DFT results

Task: estimate the a collision-limit estimate on ωB97M-V//PBE0-D3(BJ) result for the gas-phase reaction InCl(NH2)2 → In(NH2)2 + Cl (remark: not checked against measurements).
Answer: log10 of an upper bound on the high-pressure rate constant in s⁻¹ at 200 °C -27.3, log10 of an upper bound on the high-pressure rate constant in s⁻¹ at 300 °C -19.6 and log10 of an upper bound on the high-pressure rate constant in s⁻¹ at 400 °C -14.2

Q: What does a collision-limit estimate on PBE0-D3(BJ) give for the gas-phase reaction TiCl3Br → TiCl3 + Br (remark: not checked against measurements)?
A: The log10 of an upper bound on the high-pressure rate constant in s⁻¹ at 200 °C is -16.6, the log10 of an upper bound on the high-pressure rate constant in s⁻¹ at 300 °C is -10.8 and the log10 of an upper bound on the high-pressure rate constant in s⁻¹ at 400 °C is -6.7.